DFT results

With r²SCAN, we obtain for CaTiO3 (Imma) a formation energy from the elements of -3.48 eV/atom. In the lab, CaTiO3 (perovskite, Pnma) shows a formation enthalpy of -1661 kJ/mol (298.15 K). With GGA-PBEsol, we obtain for Sr₂ZrHfO₆ (#123) a formation energy from the elements of -3.42 eV/atom.